Calculated properties

formula & symmetry & case & expt. & theory & remark & m$_{e}$* [mₑ] \\
\hline
α-TiY$_{2}$O$_{5}$ & - & - & - & r²SCAN, without spin-orbit coupling, over all directions & - & 2.47 \\
SnBaS$_{2}$ & P2$_{1}$/c, monoclinic & - & - & HSE06 with spin-orbit coupling where it matters, over all directions & - & 0.63 \\
Ga5P3Se3 & Pmm2 & - & - & HSE06 with spin-orbit coupling where it matters, over all directions & - & 0.23 \\
ordered Cd$_{0.25}$Zn$_{0.75}$Te & P$\bar{4}$3m, cubic & - & - & r²SCAN & - & 0.12 \\
Ga$_{4}$ZnAs$_{4}$S & R3m, rhombohedral & - & - & HSE06 with spin-orbit coupling where it matters, over all directions & - & 0.09 \\
Ga$_{2}$GeSe & I$\bar{4}$2d, tetragonal & - & - & HSE06 with spin-orbit coupling where it matters, over all directions & - & 0.07 \\
Ag$_{2}$BaSiS$_{4}$ & I222, orthorhombic & - & - & HSE06 with spin-orbit coupling where it matters, over all directions & - & 0.29 \\
Ga$_{4}$HgAs$_{4}$S & R3m, rhombohedral & - & - & r²SCAN+rVV10, without spin-orbit coupling, over all directions & - & 0.06 \\
wurtzite GaP & P63mc & - & GaP (F-43m): electron mass 0.35 m_e (298 K) & r²SCAN, without spin-orbit coupling, over all directions & - & 0.25 \\
KTlBr4 & Pnna & - & - & r²SCAN & - & 0.62 \\
YScS3 & Pnma & - & - & r²SCAN, without spin-orbit coupling, over all directions & - & 1.35 \\
In2TiO5 & Pnma & carriers: electrons & - & HSE06 with spin-orbit coupling where it matters, over all directions & - & 0.33 \\
AlRbP & C2/m, monoclinic & - & - & r²SCAN, without spin-orbit coupling, over all directions & - & 0.53 \\
In$_{2}$HgO$_{4}$ & Fd$\bar{3}$m, cubic & - & - & HSE06 with spin-orbit coupling where it matters, over all directions & - & 0.18 \\
Sr3WO6 & P21/c & - & - & r²SCAN & - & 1.07 \\
InZnAgSe$_{3}$ & Cm, monoclinic & - & - & r²SCAN+rVV10, without spin-orbit coupling, over all directions & - & 0.09 \\
ZnKP & P6$_{3}$/mmc, hexagonal & - & - & HSE06 with spin-orbit coupling where it matters, over all directions & - & 0.22 \\
Ga$_{2}$SiS & I$\bar{4}$2d, tetragonal & - & - & HSE06 with spin-orbit coupling where it matters, over all directions & - & 0.53 \\
spinel In$_{2}$ZnO$_{4}$ & Fd$\bar{3}$m, cubic & - & - & HSE06 with spin-orbit coupling where it matters, over all directions & - & 0.24 \\
AlGeTe & R$\bar{3}$m, rhombohedral & - & - & HSE06 with spin-orbit coupling where it matters, over all directions & - & 0.11 \\
SnAl$_{2}$ZnP$_{4}$ & I$\bar{4}$2m, tetragonal & - & - & HSE06 with spin-orbit coupling where it matters, over all directions & - & 0.57 \\
tetragonal Ag$_{2}$BeSiTe$_{4}$ & I-4 & - & - & HSE06 with spin-orbit coupling where it matters, over all directions & - & 0.35 \\
InSr$_{3}$P$_{3}$ & Pnma, orthorhombic & - & - & r²SCAN+rVV10, without spin-orbit coupling, over all directions & - & 0.37 \\
Tl4SiS4 & Cc & - & - & r²SCAN, without spin-orbit coupling, over all directions & - & 1.00 \\
Ag$_{3}$PSe$_{4}$ & Pmn2$_{1}$, orthorhombic & - & - & HSE06 with spin-orbit coupling where it matters & - & 0.21 \\
ZnSb$_{2}$F$_{8}$ & C2/m, monoclinic & - & - & HSE06 with spin-orbit coupling where it matters, over all directions & - & 1.25 \\
cristobalite-like GeSe$_{2}$ & I$\bar{4}$2d, tetragonal & - & - & r²SCAN & - & 0.53 \\
SiTe$_{2}$ & I$\bar{4}$2d, tetragonal & - & - & r²SCAN & - & 0.42 \\
FeBrCl & Cmc2$_{1}$, orthorhombic & carriers: electrons & - & HSE06 with spin-orbit coupling where it matters, over all directions & without spin-orbit coupling & 1.54 \\
In$_{2}$MgSe$_{2}$S$_{2}$ & R$\bar{3}$m, rhombohedral & - & - & r²SCAN+rVV10, without spin-orbit coupling, over all directions & - & 0.18 \\
orthorhombic SrSnO3 & Pnma & - & - & r²SCAN, without spin-orbit coupling, over all directions & - & 0.37 \\
Mg$_{2}$BiNa$_{3}$O$_{6}$ & C2/m, monoclinic & - & - & r²SCAN+rVV10, without spin-orbit coupling, over all directions & - & 0.49 \\